First-principles data

Task: estimate the transition-state theory on HSE06-D3(BJ)//r²SCAN+rVV10 result for Mo(CO)6 adsorbed on a full inhibitor layer of 2,2,6,6-tetramethyl-3,5-heptanedione (enol) (bound by Hthd + NH2* → C11H19O2* + NH3; 1.7 per nm²), less one molecule per cell, on a-Si3N4 slab terminated by NH2 (4.3 nm⁻²) and NH (4.3 nm⁻²) (1.16 nm² surface unit cell) (remark: not checked against measurements; one patch of a glass that a learned potential made; the reference layer relaxed to a lower form; the slab has a lower form; with estimated vibrations).
Answer: Arrhenius activation energy of molecular desorption at 250 °C 0.64 eV, log10(k_des/s⁻¹) for molecular desorption at 150 °C 8.8, log10(k_des/s⁻¹) for molecular desorption at 250 °C 10.3 and log10(k_des/s⁻¹) for molecular desorption at 350 °C 11.2

Q: What does HSE give for Li at an interstitial site (Li_i) in 2H-WS2 (μi = μi(pure element) for every species) (remark: a lower state may be missing; not checked against measurements)?
A: The formation energy with the Fermi level at midgap is -0.71 eV, the stable charge state q at midgap EF is 1 e and the defect formation energy of the +1 charge state for EF at the valence band edge is -1.51 eV.

Task: estimate the r²SCAN+rVV10//rev-vdW-DF2 result for the reaction MoH2Cp2* + H* → MoHCp2* + H2* on Mo(321) (remark: this method puts whole depositions too far uphill).
Answer: ΔE_rxn (species adsorbed separately) -0.01 eV

Task: estimate the HSE06 ΔSCF on r²SCAN geometries result for the H–Zn complex (H_i–Zn_In) in c-In2O3 (charge 0, on the In site with 6 O at 2.13 to 2.23 Å, atom: Zn with 6 O at 2.06 to 2.38 Å, part of the defect) (remark: such values missed their lab check, which had only other elements).
Answer: Zn 2p BE shift referenced to the zinc-on-indium defect with charge -1 0.75 eV

Q: What does ωB97M-V//ωB97X-D3(BJ) give for the gas-phase dissociation AlMe2(SiCl3)⁺ (rearranged) → AlMe(SiCl3)⁺ + CH3 (remark: not checked against measurements)?
A: The dissociation energy D_0 is 1.75 eV.

Task: estimate the transition-state theory on r²SCAN+rVV10 (no better than guessing on published processes) result for the initial uptake of HfCl4 after the inhibitor 1,3-dimethylimidazol-2-ylidene (100 Pa; a full layer wherever it stays) on pristine W(110) compared with an amorphous Si3N4 surface carrying 4.3 NH2 and 4.3 NH groups per nm² (precursor supplied at 10 Pa) (remark: this method missed its lab check on sticking probabilities; first steps on ideal surfaces, not a film's selectivity; one patch of a glass that a learned potential made; the limits are for a further step that takes 1 s or no time; the slab has a lower form; this approach missed its lab check on selectivity; uptake on Si3N4 may be too high; uptake on W(110) is rough).
Answer: lower limit of log10 of the uptake-rate ratio W(110)/Si3N4 at 150 °C -12.0, lower limit of log10 of the uptake-rate ratio W(110)/Si3N4 at 250 °C -13.1, lower limit of log10 of the uptake-rate ratio W(110)/Si3N4 at 350 °C -13.9, log10(uptake rate on W(110) / uptake rate on Si3N4) at 150 °C, upper limit -3.4, log10(uptake rate on W(110) / uptake rate on Si3N4) at 250 °C, upper limit -3.6 and log10(uptake rate on W(110) / uptake rate on Si3N4) at 350 °C, upper limit -3.7

Task: estimate the GGA-PBEsol result for the band of the symmetric Si-H stretch of SiH3 bonded to Si (one mode per cell) at the reacting site after the step SiH4(g) → SiH3* + H* (at the two atoms of one dimer (bare Si and bare Si)) on clean Si0.5Ge0.5(001)-2×1 (2.5 nm² cell) (remark: not checked against measurements; the product may have lower forms).
Answer: infrared intensity per cell for polarization perpendicular to the surface 16 km/mol

Task: estimate the r²SCAN+rVV10 result for monoclinic (P21/c) HfO2:Zr, 25% cation substitution, dopants in successive adjacent cation planes perpendicular to the polar phase's c direction (variable-cell relaxation to zero stress, Hf24Zr8O64 supercell) (remark: not checked against measurements).
Answer: ΔE relative to the polar Pca2_1 phase -41.4 meV per formula unit

Task: estimate the r²SCAN result for an O atom (bonded to 2 Ga and 1 Zn; 3.21 Å from the defect) at interstitial H (charge -1; as H on metal; nearest metals Ga at 1.6 Å, Zn at 1.8 Å, Ga at 3.0 Å, Zn at 3.2 Å and Ga at 3.3 Å) in low-density a-InGaZnO4 (ρ = 5.24 g/cm³) (remark: such values missed their lab check; a learned potential made the glass; usually not the lowest form at this charge).
Answer: oxygen-17 quadrupolar coupling C_Q 5.31 MHz and asymmetry parameter of the nuclear quadrupole interaction 0.22

Q: What does transition-state theory on r²SCAN+rVV10 (no better than guessing on published processes) give for the initial uptake of MoCl5 after the inhibitor aniline (100 Pa; a full layer wherever it stays) on bare WC(0001), ending in W versus amorphous SiO2 with 4.1 OH per nm² (precursor supplied at 10 Pa) (remark: this method missed its lab check on sticking probabilities; first steps on ideal surfaces, not a film's selectivity; one patch of a glass that a learned potential made; the slab has a lower form; this approach missed its lab check on selectivity; uptake on SiO2 may be too low; uptake on WC(0001) is rough)?
A: The lg of the uptake rate on WC(0001) relative to that on SiO2, at 250 °C is 1, the lg of the uptake rate on WC(0001) relative to that on SiO2, at 400 °C is 1.8 and the lg of the uptake rate on WC(0001) relative to that on SiO2, at 550 °C is 2.2.

Task: estimate the rev-vdW-DF2 result for the decomposition of CH3CH2OH* to CH3CHOH* + H* on the (0001) surface of ruthenium precovered with ethylbenzene at 1.3 molecules per square nanometer (1.59 nm² cell, PhEt: ethylbenzene) (remark: this method missed its lab check on clean surfaces' barriers).
Answer: activation energy from the adsorbed reactant 0.80 eV and reverse barrier height, Eb,rev, from products at infinite separation on the surface 0.93 eV

Q: What does r²SCAN+rVV10 give for the reaction Si-C + HCl → Si-Cl + H-C of one molecule with one Si-C bond in hydrogenated amorphous silicon carbonitride (a-SiCN:H, 39 at.% H, Si36N22C28H54 cell) (for a single bond of 1.87 Å chosen as representative, the attacked Si having 1 N and 3 C nearest neighbours and the leaving C having 2 H and 2 Si at 105°, 113° and 117° to the bond, before the molecule is introduced) (remark: the glass is a bond-switching model)?
A: The partial charge of the attacked silicon from Bader analysis is 2.86 e and the Bader charge q(C) of the leaving atom is -1.46 e.

Q: What does HSE give for a Sb atom occupying a Si lattice site (Sb_Si) in Si2N2O [Cmc2_1, no. 36] (charge 0, spin 1/2, about C1 symmetry, nucleus: N with 2 Si at 1.71 to 1.72 Å and 1 Sb at 1.99 Å, 1.99 Å from the atom with the most spin)?
A: The smallest-magnitude principal value of the ¹⁴N hyperfine tensor is 16.0 MHz, the nitrogen-14 hyperfine interaction tensor eigenvalue with the middle absolute value is 16.2 MHz, the ¹⁴N HFC tensor principal value of greatest magnitude is 25.6 MHz and the core-polarization correction to the ¹⁴N Fermi-contact hyperfine coupling is -2.64 MHz.

Task: estimate the optB88-vdW//rev-vdW-DF2 result for the reaction SiH4* → SiH3* + H* on Ni/Si-terminated NiSi(111) precovered with 1.9 (Cp) per nm² (1.54 nm² surface supercell) (remark: not checked against measurements).
Answer: ΔE_rxn (species adsorbed separately) -1.24 eV

Q: What does GGA-PBEsol give for the Au–vacancy pair moving on the Rh sublattice in fcc Rh (path: the lowest for long-range travel) (remark: this method missed its lab check)?
A: The lowest principal value of the migration dipole tensor, P_saddle − ⟨P_ground⟩ with the ground state averaged over its orientations (positive when it dilates the lattice) is -1.1 eV, the middle eigenvalue of ΔP = P_saddle − ⟨P_ground state⟩, with ⟨ ⟩ the average over orientations (positive for lattice expansion) is 2.4 eV and the largest principal value of the saddle-point elastic dipole tensor relative to the orientationally averaged ground-state dipole tensor (positive for lattice expansion) is 14.3 eV.

Q: What does r²SCAN+rVV10//rev-vdW-DF2 give for Al–ligand bond scission on Al-terminated Al3Ti(110) (Al(N(CH3)2)(CH3)* → Al(CH3)* + N(CH3)2*) (remark: this method puts whole depositions too far uphill)?
A: The ΔE_rxn (species adsorbed separately) is 0.25 eV.